Calculated properties

Q: What does Boltzmann equation in r2SCAN give for Ag2BeSnTe4 (I-42m)?
A: The fraction of the phonon thermal conductivity carried by interband tunneling at 300 K (r2SCAN BTE) is 3.65 % and the mean ratio of phonon line width to phonon frequency at 300 K (DFT-BTE, r2SCAN) is 2.72 %.

Task: estimate the Boltzmann equation in r2SCAN result for In5LiO8 (F-43m).
Answer: fraction of the phonon thermal conductivity carried by interband tunneling at 300 K (r2SCAN BTE) 2.86 %, r2SCAN Boltzmann-transport lattice thermal conductivity anisotropy (highest/lowest direction) at 300 K 1.00, minimum principal component of κ_ph(300 K) from the BTE at the r²SCAN level 11.72 W/(m K), mean ratio of phonon line width to phonon frequency at 300 K (DFT-BTE, r2SCAN) 1.45 % and mean phonon thermal conductivity at 300 K calculated with the r2SCAN functional 11.7 W/(m K)

Q: What does Boltzmann equation in r2SCAN+rVV10 give for CdMgS4Zn2 (I-42m)?
A: The fraction of the phonon thermal conductivity carried by interband tunneling at 300 K (r2SCAN BTE) is 1.09 %, the maximum-to-minimum directional phonon thermal conductivity ratio at 300 K from vdW-corrected r²SCAN is 1.17, the κ_lat along the lowest-conductivity axis (T = 300 K, r2SCAN+rVV10) is 9.64 W/(m K), the r2SCAN+vdW average phonon linewidth-to-frequency ratio at 300 K is 1.3 % and the average κ_L at 300 K (BTE, r2SCAN) is 10.74 W/(m K).

Task: estimate the Boltzmann equation in r2SCAN result for Ba2MnTe3 (Pnma).
Answer: fraction of the phonon thermal conductivity carried by interband tunneling at 300 K (r2SCAN BTE) 11.33 % and mean ratio of phonon line width to phonon frequency at 300 K (DFT-BTE, r2SCAN) 1.53 %

Task: estimate the Boltzmann equation in r2SCAN+rVV10 result for MgSeTeZn (R3m).
Answer: fraction of the phonon thermal conductivity carried by interband tunneling at 300 K (r2SCAN BTE) 0.50 %, r2SCAN Boltzmann-transport lattice thermal conductivity anisotropy (highest/lowest direction) at 300 K 1.36, minimum principal component of κ_ph(300 K) from the BTE at the r²SCAN level 11.02 W/(m K), mean ratio of phonon line width to phonon frequency at 300 K (DFT-BTE, r2SCAN) 0.86 %, average κ_L at 300 K (BTE, r2SCAN) 13.65 W/(m K) and r²SCAN+rVV10 κ_l,avg at T = 300 K and grain size d = 20 nm 3.21 W/(m K)

Task: estimate the Boltzmann equation in r2SCAN result for La4O12Ti3 (R-3).
Answer: fraction of the phonon thermal conductivity carried by interband tunneling at 300 K (r2SCAN BTE) 23.44 %, r2SCAN Boltzmann-transport lattice thermal conductivity anisotropy (highest/lowest direction) at 300 K 1.09, minimum principal component of κ_ph(300 K) from the BTE at the r²SCAN level 2.65 W/(m K), average frequency-normalised phonon broadening at 300 K at the r2SCAN level 3.3 % and average κ_L at 300 K (BTE, r2SCAN) 2.80 W/(m K)

Q: What does Boltzmann equation in r2SCAN give for Ge2MnS14Tm6 (P3)?
A: The fraction of the phonon thermal conductivity carried by interband tunneling at 300 K (r2SCAN BTE) is 11.76 % and the average frequency-normalised phonon broadening at 300 K at the r2SCAN level is 2.2 %.

Task: estimate the Boltzmann equation in r2SCAN result for AsCdLaO (P4/nmm).
Answer: fraction of the phonon thermal conductivity carried by interband tunneling at 300 K (r2SCAN BTE) 3.58 %, r2SCAN Boltzmann-transport lattice thermal conductivity anisotropy (highest/lowest direction) at 300 K 2.06, minimum principal component of κ_ph(300 K) from the BTE at the r²SCAN level 2.19 W/(m K), mean ratio of phonon line width to phonon frequency at 300 K (DFT-BTE, r2SCAN) 2.71 % and average κ_L at 300 K (BTE, r2SCAN) 3.75 W/(m K)